First-principles data

With HSE06 on r2SCAN geometries, we obtain for an In atom (bonded to 7 O; 2.99 Å from the defect) at an O vacancy holding two H (charge +2; as one H on metal and a hydroxyl; the missing O was bonded to 3 In and 1 Zn; nearest metals Zn at 1.8 Å, In at 2.1 Å, In at 2.4 Å, In at 2.4 Å and Ga at 3.8 Å) in amorphous In-Ga-Zn oxide (In:Ga:Zn = 2:1:1) (remark: such values missed their lab check, which had only other elements; a learned potential made the glass; the sign means little, as η is near 1) a ¹¹⁵In NMR quadrupolar coupling parameter C_Q of 163 MHz.
With LAK + Boltzmann transport with a constant mean free path, we obtain for trigonal BaSi2 (r2SCAN-relaxed structure) (remark: not checked against measurements) a transverse Lorentz-force magnetoresistance Δρ/ρ (mean over three axes, B × MFP = 100 T nm) of 1.1 %, a transverse Lorentz-force magnetoresistance Δρ/ρ (mean over three axes, B × MFP = 1000 T nm) of 45 %, a relative resistivity change from orbital motion in a longitudinal magnetic field, averaged over three axes at Bℓ = 100 T nm of 0.62 % and a relative resistivity change from orbital motion in a longitudinal magnetic field, averaged over three axes at Bℓ = 1000 T nm of 21 %.
Calculations on gaseous SbCl2I (name: dichloroiodoantimony) with B2GP-PLYP-D3(BJ)//ωB97X-D3(BJ) (remark: not checked against measurements) yield a vertical ionization potential of 9.73 eV, an AIE of 9.56 eV and an electron affinity (adiabatic) of 2.00 eV.
With r2SCAN+rVV10, we obtain for the etch step *WO + *F → WOF(g) (the W is an adatom, and takes F from the terrace) on W(110) whose terrace holds 0.9 F atoms per nm² (1.13 nm² supercell) (remark: not checked against measurements; the open-shell product is less sure) an E_rxn to the isolated products of 5.45 eV and a desorption energy of the volatile product of 6.48 eV.
With rev-vdW-DF2, we obtain for BHCl2 on Rh(211) (remark: some starts fell apart, so it may be short-lived) a minimum bond length from adsorbed-species chlorine to surface rhodium of 2.44 angstrom, a minimum bond length from adsorbed-species boron to surface rhodium of 2.13 angstrom, a minimum bond length from adsorbed-species hydrogen to surface rhodium of 1.75 angstrom, a longest Cl-B bond length in the adsorbate of 1.88 angstrom and a B–H bond length in the adsorbate of 1.34 angstrom.
With scalar-relativistic Hartree-Fock, we obtain for an isolated pair of neutral F and Hg atoms (lowest electronic state found, relative to the separate atoms) (remark: not checked against measurements) an interatomic potential at 0.6 Å of 611.2 eV, an interatomic potential at 0.7 Å of 355.8 eV, an interatomic potential at 0.8 Å of 215.5 eV, an interatomic potential at 0.9 Å of 133.5 eV, an interatomic potential at 1 Å of 83.61 eV and an interatomic potential at 1.1 Å of 52.54 eV.
Calculations on the initial uptake of Mo(CO)6 after the inhibitor hexafluoroacetylacetone (enol) (100 Pa; a layer with a one-molecule gap in each cell wherever it stays) on bare W(110) vs. amorphous Si3N4 (4.3 nm⁻² NH2, 4.3 nm⁻² NH) (under 10 Pa of precursor) with transition-state theory on r2SCAN+rVV10 (no better than guessing on published processes) (remark: this method missed its lab check on sticking probabilities; first steps on ideal surfaces, not a film's selectivity; one patch of a glass that a learned potential made; the slab has a lower form; this approach missed its lab check on selectivity; uptake on W(110) may be too high) yield a log10(R_W(110)/R_Si3N4) for uptake at 150 °C of 13.8, a log10(R_W(110)/R_Si3N4) for uptake at 250 °C of 11.9 and a log10(R_W(110)/R_Si3N4) for uptake at 350 °C of 10.5.
With HSE06 (partly with r2SCAN force constants) + T-matrix and Boltzmann transport, we obtain for Ru on Al's site in zinc-blende AlAs (F-43m) (charge +1, no free-carrier scattering) (remark: the same calculation in r2SCAN missed its lab check on dopants that give free carriers; the defect's scattering is probably a little low) a lattice thermal conductivity at 300 K for a defect concentration of 1 × 10¹⁷ cm⁻³ of 99.9 W/m-K, a 300 K lattice thermal conductivity at a defect density of 1E18 cm-3 of 98.0 W/m-K, a phonon thermal conductivity at 300 K and a defect density of 1 × 10¹⁹ cm⁻³ of 83.9 W/m-K, a 300 K lattice thermal conductivity at a defect density of 1E20 cm-3 of 44.9 W/m-K and a phonon heat conductivity for 1 × 10²¹ defects per cubic centimeter at 300 K of 16.5 W/m-K.
With RPBE on r2SCAN geometries, we obtain for Co migration by the vacancy mechanism in Re (P63/mmc) (on Re's site, paired with a vacancy of Re) (remark: not checked against measurements) a migration energy along [001] of 1.85 eV, an upper bound on the migration barrier for three-dimensional diffusion of 1.88 eV, an energy of the highest solute–vacancy exchange transition state above the lowest-energy solute–vacancy pair of 1.88 eV and a binding energy of the solute–vacancy pair (positive values mean binding) of 0.08 eV.
With r2SCAN+rVV10, we obtain for EtSH adsorbed on fluorinated bixbyite Y2O3(111), with 3.1 bridging F per nm² (adsorbed without dissociation, 0.52/nm²) (remark: at best metastable, as a reacted form is lower in r2SCAN+rVV10) a deformation energy of the surface of 0.08 eV, an adsorbate deformation energy of 0.05 eV, an interaction energy of the deformed adsorbate and surface of -1.14 eV and a non-local van der Waals contribution to the adsorption energy of -0.29 eV.
With PBEsol ΔSCF on r2SCAN+rVV10 geometries, we obtain for a C atom (in C4H12HfO4; bonded to 3 H and O; C-O 1.45 Å) of reacted Hf(OMe)4 (turned into C4H12FHfO4 (with F from the slab, on Si)) on β-Si3N4(0001) with 6.0 F and 6.0 NH per nm² (adsorbed at an areal density of 0.67/nm²) (remark: not checked against measurements; other products may be lower) a binding-energy shift of the C 1s photoemission line relative to C attached to 3 H and one O in gaseous tetramethoxyhafnium of -0.16 eV.
With CCSD(T)//ωB97X-D3(BJ), we obtain for the gas-phase dissociation Ir(SiH3)(CO)2 → Ir(CO)2 + SiH3 (remark: not checked against measurements; includes a large, rough spin-orbit shift) a BDE(0 K) of 2.91 eV.
Calculations on a complex of a F-on-O substitution and a Si vacancy in sinoite (Si2N2O) (most stable configuration of each charge state) with r2SCAN (remark: not checked against measurements) yield an ε(-/2-) − E_v of 2.18 eV, a pressure coefficient of the (-1/-2) transition level relative to the valence band maximum of 29 meV/GPa and a pressure dependence of the (-1/-2) level depth below E_C, d(E_C − E_T)/dP of 38 meV/GPa.
With r2SCAN with semicore states, we obtain for a Ga atom (bonded to 4 O at 1.81 to 1.89 Å) in amorphous gallium-zinc oxide (5:1 Ga:Zn) (quenched sample no. 2, free of defects) (remark: such values missed their lab check; a learned potential made the glass) a NQCC C_Q for Ga-71 of 33.1 MHz.
With scalar-relativistic r2SCAN, we obtain for an isolated Sr⁰–Pb⁰ atom pair (lowest-energy state found, μ > 0 for Pb(δ+) polarity) a dipole moment at a separation of 0.8 Å of -5.64 D, a dipole moment at a separation of 0.9 Å of -5.72 D, a dipole moment at a separation of 1 Å of -6.19 D, a dipole moment at a separation of 1.1 Å of -6.82 D, a dipole moment at a separation of 1.2 Å of -7.40 D and a dipole moment at a separation of 1.3 Å of -7.83 D.
With r2SCAN, we obtain for S migration by the interstitial mechanism in diamond-cubic Ge (Fd-3m) (path: the lowest for long-range travel, charge 0) an activation barrier for hopping of 1.32 eV.
Calculations on the reaction SiFI* → SiF* + I* on Si-terminated tetragonal WSi2(112) with harmonic transition-state theory on rev-vdW-DF2 (remark: this method missed its lab check on barriers; the saddle is mainly another motion than the bond's breaking) yield a log10 of the rate constant of the forward reaction in s⁻¹ at 200 °C of 11.8, a log10 of the rate constant of the forward reaction in s⁻¹ at 300 °C of 11.8 and a log10 of the rate constant of the forward reaction in s⁻¹ at 400 °C of 11.9.
With r2SCAN, we obtain for an O atom (bonded to 1 In, 2 Ga and 1 Zn at 1.85 to 2.33 Å) in amorphous InGaZnO_x (In/Ga/Zn molar ratio 2/2/1) (quenched sample no. 1, free of defects) (remark: such values missed their lab check; a learned potential made the glass) a C_Q (e²qQ/h) of ¹⁷O of 3.82 MHz and an EFG asymmetry parameter η of 0.54.
With r2SCAN+rVV10, we obtain for the polar Pca2₁ phase of HfO2 with 6.25 cat.% Er and compensating vacancies on 1.56% of O sites (film orientation (001), biaxial strain +2%, alloy model: one Hf30Er2O63 SQS, domain state: single, tensor axes: 1 = long axis, 3 = P direction from the fluorite reference) a clamped-ion e33 of 0.53 C/m2, an ionic contribution to the piezoelectric coefficient e33 of -2.48 C/m2 and a clamped-ion elastic constant C33 of 424 GPa.
With PBE0-D3(BJ)//ωB97X-D3(BJ), we obtain for the InCl(NSi2H6)⁺ + Cl + 2e⁻ channel in electron ionization of gaseous InCl2(NSi2H6) (remark: not checked against measurements) a minimum energy thermochemically required for the reaction at 0 K of 11.12 eV.
Calculations on the reaction Ga-O + H2O → Ga-OH + H-O of one molecule with one Ga-O bond in amorphous Ga2O3 (at one 1.84 Å bond picked as typical, with the attacked Ga bonded to 4 O, and the leaving O to 3 Ga at angles of 114° and 114° to the bond) with PBE0-D3(BJ) on r2SCAN+rVV10 geometries (remark: barely checked against measurements; a learned potential made the glass; other bonds change too; probably about 0.2 eV too low, to judge by coupled cluster on molecules; the search is unsure in glasses with a metal; the attacked bond doesn't fully break) yield a reaction barrier measured from the free molecule and the empty glass of 1.98 eV and a ΔE‡ relative to the molecule's lowest minimum beside the bond of 1.44 eV.
With rev-vdW-DF2, we obtain for a TiHBr3 adsorbate on γ-phase TiAl(110) with Al termination a net QTAIM charge on the adsorbate of -1.58 e, a work function shift on adsorption at 1 adsorbate per 1.37 nm² of 0.39 eV and an upper end of the adsorbate's harmonic vibrational spectrum of 1341 cm⁻¹.
With RPBE ΔSCF on r2SCAN+rVV10 geometries, we obtain for a surface Al atom (bonded to 6 Ru and 3 Al, and to 2 C of the adsorbate; 0.1 Å below the adsorbate-free surface's top heavy atom) beside intact adsorbed (benzene)(1,3-cyclohexadiene)ruthenium on clean (110) surface of RuAl (adsorbed at an areal density of 1.00/nm²) (remark: its lab check passed, but had no case like this; partly dissociated, with a bond stretched by over 18%; its calibration, in a metal, may not carry over; at best metastable, as a reacted form is lower) an Al 2p3/2 core-level binding energy relative to E_F (calibrated against one experimental peak) of 72.21 eV.
With HSE06-D3(BJ)//r2SCAN+rVV10 with a ωB97M-V cluster correction, we obtain for the etch step (*O)3SiH + HF(g) + H2O(g) → (*O)2SiHF + *OH + H2O(g) (HF breaking the Si-O back bond, with H2O as the proton's relay) on hydroxylated (101) face of α-cristobalite (SiO2) bearing 4.9 Q³ silanols per nm² (cell area 1.63 nm²) (remark: r2SCAN+rVV10 missed its lab check on barriers) an activation energy from the adsorbed state of 1.22 eV, a relative TS energy (separated reactants = 0) of -0.03 eV and a reverse barrier from the adsorbed products of 0.40 eV.